Computed values

antiperovskite Co3InN; r2SCAN, with independent particles; optical constant k of the film at 193 nm 2.05; Re(ñ) of the film at 193 nm 1.28; thickness for OD 3 at 193 nm 54 nm
NaSnF5 [C2/c]; r2SCAN with the gap of HSE06, with independent particles; optical constant k of the film at 193 nm 0.00; Re(ñ) of the film at 193 nm 1.47
Sc3ZnO [Pm-3m]; r2SCAN, with independent particles; optical constant k of the film at 193 nm 1.71; Re(ñ) of the film at 193 nm 0.83
LuPdP [Pnma]; r2SCAN+rVV10, with independent particles; optical constant k of the film at 193 nm 1.72; Re(ñ) of the film at 193 nm 2.07